Si$_{0.72}$Zr$_{0.22}$Ca$_{0.06}$O$_{0.48}$N$_{0.97}$ glass / r²SCAN+rVV10 (remark: a learned potential made the glass) / density: 3.555 g/cm³ / Young's modulus: 171 GPa / mean coordination of the cations: 4.57 / mean bond length: 1.910 Å / formation energy: -1.82 eV/atom
amorphous Pb50Zr50 oxide / r²SCAN+rVV10 (remark: a learned potential made the glass) / density: 6.818 g/cm³ / Young's modulus: 58.5 GPa / mean coordination of the cations: 5.32 / mean bond length: 2.234 Å / formation energy: -2.64 eV/atom
Ga$_9$Ge$_{36}$Se$_{55}$ glass (at.%) / r²SCAN+rVV10 (remark: a learned potential made the glass) / density: 4.690 g/cm³ / Young's modulus: 27.3 GPa / mean coordination: 2.99 / mean bond length: 2.478 Å / formation energy: -0.249 eV/atom
(ZnO)$_{0.511}$(GeO$_2$)$_{0.319}$(Ga$_2$O$_3$)$_{0.064}$(WO$_3$)$_{0.106}$ glass / r²SCAN+rVV10 (remark: a learned potential made the glass) / density: 5.271 g/cm³ / Young's modulus: 74.4 GPa / mean coordination of the cations: 4.43 / mean bond length: 1.898 Å / formation energy: -1.79 eV/atom
Si$_{0.5}$Al$_{0.29}$Y$_{0.21}$O$_{1.45}$N$_{0.2}$ glass / r²SCAN+rVV10 (remark: a learned potential made the glass) / density: 3.266 g/cm³ / Young's modulus: 108 GPa / mean coordination of the cations: 4.62 / mean bond length: 1.887 Å / formation energy: -2.97 eV/atom
Si$_{0.95}$Zr$_{0.05}$O$_{1.33}$N$_{0.44}$ glass / r²SCAN+rVV10 (remark: a learned potential made the glass) / density: 2.578 g/cm³ / Young's modulus: 98.3 GPa / mean coordination of the cations: 4.06 / mean bond length: 1.683 Å / formation energy: -2.42 eV/atom
Ge$_{36}$Te$_{27}$Se$_{37}$ glass (at.%) / r²SCAN+rVV10 (remark: a learned potential made the glass) / density: 4.760 g/cm³ / Young's modulus: 19.7 GPa / mean coordination: 2.74 / mean bond length: 2.501 Å / formation energy: -0.0879 eV/atom
Si$_7$Sb$_{32}$Te$_{61}$ glass (at.%) / r²SCAN+rVV10 (remark: a learned potential made the glass) / density: 5.579 g/cm³ / Young's modulus: 21.4 GPa / mean coordination: 2.65 / mean bond length: 2.823 Å / formation energy: -0.00201 eV/atom
Si$_{0.72}$La$_{0.28}$O$_{1.45}$N$_{0.28}$ glass / a learned potential / density: 3.692 g/cm³ / number density: 70.28 atoms/nm³ / mean coordination of the cations: 4.846
Si$_{0.93}$Mg$_{0.07}$O$_{1.5}$N$_{0.29}$ glass / a learned potential / density: 2.424 g/cm³ / number density: 72.85 atoms/nm³ / mean coordination of the cations: 4.035
amorphous Ti85Nb9Pb6 oxide / r²SCAN+rVV10 (remark: a learned potential made the glass) / density: 4.368 g/cm³ / Young's modulus: 108 GPa / mean coordination of the cations: 5.74 / mean bond length: 1.996 Å / formation energy: -3.17 eV/atom
(SiO$_2$)$_{0.788}$(Y$_2$O$_3$)$_{0.164}$(Al$_2$O$_3$)$_{0.048}$ glass / r²SCAN+rVV10 (remark: a learned potential made the glass) / density: 3.181 g/cm³ / Young's modulus: 80.0 GPa / mean coordination of the cations: 4.66 / mean bond length: 1.895 Å / formation energy: -3.21 eV/atom
SnO$_2$–HfO$_2$ glass (79 mol% SnO$_2$, 21 mol% HfO$_2$) / r²SCAN+rVV10 (remark: a learned potential made the glass) / density: 7.196 g/cm³ / Young's modulus: 141 GPa / mean coordination of the cations: 6.02 / mean bond length: 2.078 Å / formation energy: -2.16 eV/atom
(Bi$_2$O$_3$)$_{0.538}$(TiO$_2$)$_{0.308}$(PbO)$_{0.154}$ glass / r²SCAN+rVV10 (remark: a learned potential made the glass) / density: 7.894 g/cm³ / Young's modulus: 50.2 GPa / mean coordination of the cations: 5.13 / mean bond length: 2.232 Å / formation energy: -1.77 eV/atom
Se$_{60}$As$_{40}$ glass / r²SCAN+rVV10 (remark: a learned potential made the glass) / density: 4.395 g/cm³ / Young's modulus: 15.1 GPa / mean coordination: 2.40 / mean bond length: 2.427 Å / formation energy: -0.0329 eV/atom
Si$_{0.63}$La$_{0.37}$O$_{0.56}$N$_{0.84}$ glass / r²SCAN+rVV10 (remark: a learned potential made the glass) / density: 4.546 g/cm³ / Young's modulus: 123 GPa / mean coordination of the cations: 5.09 / mean bond length: 2.152 Å / formation energy: -2.15 eV/atom